amorphous In-Ga-Zn oxide (In:Ga:Zn = 1:3:2), O atom (bonded to 1 In, 1 Ga and 2 Zn; 3.17 Å from the defect) at interstitial H (charge +1; as a hydroxyl; nearest metals Zn at 2.4 Å, In at 2.4 Å, Zn at 2.5 Å, Zn at 2.7 Å and Zn at 2.7 Å) by LAK on r2SCAN geometries (remark: such values missed their lab check; a learned potential made the glass) -> C_Q (e²qQ/h) of ¹⁷O -3.72 MHz
a-In–Ga–Zn–O with cation ratio In:Ga:Zn = 5:1:3, O atom (bonded to 3 In and 1 Zn; 2.46 Å from the defect) at interstitial H (charge -1; as H on metal; nearest metals In at 1.9 Å, In at 2.1 Å, Ga at 2.2 Å, Zn at 3.0 Å and Zn at 3.1 Å) by DFT-r2SCAN (remark: such values missed their lab check; a learned potential made the glass; usually not the lowest form at this charge) -> C_Q (e²qQ/h) of ¹⁷O 3.26 MHz, quadrupolar asymmetry parameter η<sub>Q</sub> 0.38
a-In–Ga–Zn–O with cation ratio In:Ga:Zn = 4:1:1, O atom (bonded to 3 In at 2.04 to 2.08 Å), defect-free, quenched sample 1 by LAK on r2SCAN geometries (remark: such values missed their lab check; a learned potential made the glass) -> C_Q (e²qQ/h) of ¹⁷O 4.45 MHz
low-density amorphous InGaZnO<sub>4</sub> (5.53 g/cm³), O atom (bonded to 1 In and 3 Zn; 3.85 Å from the defect) at interstitial H (charge +1; as a hydroxyl; nearest metals Ga at 2.4 Å, Ga at 2.5 Å, In at 2.7 Å, Ga at 2.8 Å and In at 3.5 Å) by LAK on r2SCAN geometries (remark: such values missed their lab check; a learned potential made the glass) -> C_Q (e²qQ/h) of ¹⁷O -2.18 MHz
Ga<sub>2</sub>O<sub>3</sub> with an amorphous structure, O atom (bonded to 2 Ga; to 3 Ga without the defect; 2.11 Å from the defect) at an O vacancy (charge +2; the missing O was bonded to 3 Ga; nearest metals Ga at 1.9 Å, Ga at 2.0 Å, Ga at 2.1 Å, Ga at 2.7 Å and Ga at 2.9 Å) by DFT-r2SCAN (remark: such values missed their lab check; a learned potential made the glass) -> C_Q (e²qQ/h) of ¹⁷O 5.00 MHz, quadrupolar asymmetry parameter η<sub>Q</sub> 0.66
a-In–Ga–Zn–O with cation ratio In:Ga:Zn = 1:4:1, O atom (bonded to 2 Ga and 1 Zn at 1.84 to 2.02 Å), defect-free, quenched sample 1 by HSE06 on r2SCAN geometries (remark: such values missed their lab check; a learned potential made the glass) -> C_Q (e²qQ/h) of ¹⁷O 4.95 MHz
a-In–Ga–Zn–O with cation ratio In:Ga:Zn = 1:3:6, O atom (bonded to 4 Zn; 3.56 Å from the defect) at an O vacancy holding two H (charge +2; as one H on metal and a hydroxyl; the missing O was bonded to 1 Ga and 3 Zn; nearest metals Ga at 1.7 Å, Zn at 2.0 Å, Zn at 2.1 Å, Zn at 2.4 Å and Ga at 3.3 Å) by HSE06 on r2SCAN geometries (remark: such values missed their lab check; a learned potential made the glass; includes a lasting rearrangement of the glass) -> C_Q (e²qQ/h) of ¹⁷O 1.88 MHz
In<sub>2</sub>O<sub>3</sub> with an amorphous structure, O atom (bonded to 3 In; to 4 In without the defect; 2.82 Å from the defect) at an O vacancy holding one H (charge +1; as H on metal; the missing O was bonded to 3 In; nearest metals In at 2.0 Å, In at 2.2 Å, In at 2.5 Å, In at 3.2 Å and In at 3.7 Å) by HSE06 on r2SCAN geometries (remark: such values missed their lab check; a learned potential made the glass) -> C_Q (e²qQ/h) of ¹⁷O 5.07 MHz
indium gallium oxide (amorphous, 1 In per 2 Ga), O atom (bonded to 1 In and 2 Ga; 3.21 Å from the defect) at an O vacancy (charge +2; the missing O was bonded to 1 In and 2 Ga; nearest metals Ga at 1.8 Å, Ga at 2.2 Å, In at 2.7 Å, Ga at 3.5 Å and Ga at 3.5 Å) by DFT-r2SCAN (remark: such values missed their lab check; a learned potential made the glass; includes a lasting rearrangement of the glass) -> C_Q (e²qQ/h) of ¹⁷O 6.34 MHz, quadrupolar asymmetry parameter η<sub>Q</sub> 0.16
a-In–Ga–Zn–O with cation ratio In:Ga:Zn = 10:1:1, O atom (bonded to 3 In; 3.52 Å from the defect) at an O vacancy holding one H (charge +1; as H on metal; the missing O was bonded to 3 In; nearest metals In at 2.1 Å, In at 2.2 Å, In at 2.3 Å, In at 3.5 Å and In at 3.8 Å) by HSE06 on r2SCAN geometries (remark: such values missed their lab check; a learned potential made the glass) -> C_Q (e²qQ/h) of ¹⁷O 5.66 MHz
gallium zinc oxide (amorphous, 5 Ga per 1 Zn), O atom (bonded to 2 Ga and 1 Zn at 1.81 to 1.99 Å), defect-free, quenched sample 2 by r2SCAN with semicore states (remark: such values missed their lab check; a learned potential made the glass) -> C_Q (e²qQ/h) of ¹⁷O 5.62 MHz
a-In–Ga–Zn–O with cation ratio In:Ga:Zn = 2:1:1, O atom (bonded to 2 In and 2 Ga; 3.49 Å from the defect) at an O vacancy (charge 0; the missing O was bonded to 2 In and 1 Ga; nearest metals In at 1.6 Å, In at 1.8 Å, In at 2.7 Å, Ga at 2.8 Å and Ga at 3.4 Å) by DFT-r2SCAN (remark: such values missed their lab check; a learned potential made the glass) -> C_Q (e²qQ/h) of ¹⁷O -2.63 MHz, quadrupolar asymmetry parameter η<sub>Q</sub> 0.57
a-In–Ga–Zn–O with cation ratio In:Ga:Zn = 1:1:2, O atom (bonded to 2 In, 1 Ga and 1 Zn; 3.71 Å from the defect) at interstitial H (charge -1; as a hydroxyl; nearest metals Ga at 2.4 Å, In at 2.6 Å, Zn at 2.9 Å, Ga at 3.1 Å and Ga at 3.3 Å) by LAK on r2SCAN geometries (remark: such values missed their lab check; a learned potential made the glass; metals trap two of the electrons, and in HSE06 such forms are almost never as stable as charge +1; includes a lasting rearrangement of the glass; the sign means little, as η is near 1) -> C_Q (e²qQ/h) of ¹⁷O -3.01 MHz
indium zinc oxide (amorphous, 5 In per 1 Zn), O atom (bonded to 4 In; to 3 In without the defect; 2.20 Å from the defect) at an O vacancy holding one H (charge +1; as H on metal; the missing O was bonded to 4 In; nearest metals In at 2.2 Å, In at 2.3 Å, In at 2.5 Å, In at 2.7 Å and Zn at 2.9 Å) by HSE06 on r2SCAN geometries (remark: such values missed their lab check; a learned potential made the glass; the sign means little, as η is near 1) -> C_Q (e²qQ/h) of ¹⁷O -0.79 MHz
a-In–Ga–Zn–O with cation ratio In:Ga:Zn = 3:1:2, O atom (bonded to 1 In and 3 Zn; 2.60 Å from the defect) at an O vacancy (charge +2; the missing O was bonded to 2 In and 2 Zn; nearest metals Zn at 1.9 Å, In at 2.2 Å, In at 2.3 Å, Zn at 2.5 Å and In at 3.6 Å) by HSE06 on r2SCAN geometries (remark: such values missed their lab check; a learned potential made the glass) -> C_Q (e²qQ/h) of ¹⁷O -1.94 MHz
a-In–Ga–Zn–O with cation ratio In:Ga:Zn = 4:2:3, O atom (bonded to 1 In and 2 Zn; to 1 In, 1 Ga and 2 Zn without the defect; 3.22 Å from the defect) at interstitial H (charge -1; as a hydroxyl; nearest metals Zn at 2.3 Å, Ga at 2.5 Å, Zn at 2.6 Å, In at 2.8 Å and Zn at 2.9 Å) by HSE06 on r2SCAN geometries (remark: such values missed their lab check; a learned potential made the glass; it may ionize in a larger cell; metals trap two of the electrons, and in HSE06 such forms are almost never as stable as charge +1; includes a lasting rearrangement of the glass) -> C_Q (e²qQ/h) of ¹⁷O 4.74 MHz
a-In–Ga–Zn–O with cation ratio In:Ga:Zn = 5:1:6, O atom (bonded to 2 In and 2 Zn; 3.29 Å from the defect) at interstitial H (charge -1; as a hydroxyl; nearest metals Zn at 2.4 Å, Zn at 2.5 Å, In at 2.7 Å, Zn at 2.9 Å and Zn at 3.3 Å) by HSE06 on r2SCAN geometries (remark: such values missed their lab check; a learned potential made the glass; it may ionize in a larger cell; metals trap two of the electrons, and in HSE06 such forms are almost never as stable as charge +1) -> C_Q (e²qQ/h) of ¹⁷O 2.00 MHz
indium zinc oxide (amorphous, 1 In per 1 Zn), O atom (bonded to 3 In and 1 Zn at 1.98 to 2.33 Å), defect-free, quenched sample 2 by r2SCAN with semicore states (remark: such values missed their lab check; a learned potential made the glass) -> C_Q (e²qQ/h) of ¹⁷O -2.59 MHz
a-In–Ga–Zn–O with cation ratio In:Ga:Zn = 3:1:1, O atom (bonded to 1 In, 1 Ga and 2 Zn at 1.87 to 2.31 Å), defect-free, quenched sample 3 by DFT-r2SCAN (remark: such values missed their lab check; a learned potential made the glass) -> C_Q (e²qQ/h) of ¹⁷O 3.56 MHz, quadrupolar asymmetry parameter η<sub>Q</sub> 0.33
a-In–Ga–Zn–O with cation ratio In:Ga:Zn = 2:2:1, O atom (bonded to 2 In and 1 Ga at 1.84 to 2.13 Å), defect-free, quenched sample 4 by LAK on r2SCAN geometries (remark: such values missed their lab check; a learned potential made the glass) -> C_Q (e²qQ/h) of ¹⁷O 3.73 MHz
a-In–Ga–Zn–O with cation ratio In:Ga:Zn = 2:3:1, O atom (bonded to 1 In, 1 Ga and 1 Zn; to 1 In, 2 Ga and 1 Zn without the defect; 1.95 Å from the defect) at an O vacancy (charge +2; the missing O was bonded to 2 Ga and 1 Zn; nearest metals Zn at 1.6 Å, Ga at 2.4 Å, Ga at 2.7 Å, Zn at 3.5 Å and Ga at 3.5 Å) by HSE06 on r2SCAN geometries (remark: such values missed their lab check; a learned potential made the glass) -> C_Q (e²qQ/h) of ¹⁷O 4.55 MHz
a-In–Ga–Zn–O with cation ratio In:Ga:Zn = 1:1:4, O atom (bonded to 4 Zn; to 1 In and 3 Zn without the defect; 2.30 Å from the defect) at interstitial H (charge -1; as a hydroxyl; nearest metals Zn at 2.5 Å, Zn at 2.6 Å, In at 2.7 Å, In at 2.8 Å and Zn at 2.9 Å) by LAK on r2SCAN geometries (remark: such values missed their lab check; a learned potential made the glass; it may ionize in a larger cell; metals trap two of the electrons, and in HSE06 such forms are almost never as stable as charge +1) -> C_Q (e²qQ/h) of ¹⁷O 3.10 MHz
gallium zinc oxide (amorphous, 2 Ga per 1 Zn), O atom (bonded to 3 Ga; 3.65 Å from the defect) at interstitial H (charge +1; as a hydroxyl; nearest metals Ga at 2.4 Å, Zn at 2.5 Å, Zn at 2.5 Å, Ga at 2.7 Å and Ga at 2.8 Å) by DFT-r2SCAN (remark: such values missed their lab check; a learned potential made the glass) -> C_Q (e²qQ/h) of ¹⁷O 4.60 MHz, quadrupolar asymmetry parameter η<sub>Q</sub> 0.60
indium zinc oxide (amorphous, 1 In per 3 Zn), O atom (bonded to 1 In and 3 Zn at 1.97 to 2.16 Å) (the higher in coupling of 2 such), defect-free, quenched sample 3 by LAK on r2SCAN geometries (remark: such values missed their lab check; a learned potential made the glass) -> C_Q (e²qQ/h) of ¹⁷O -1.09 MHz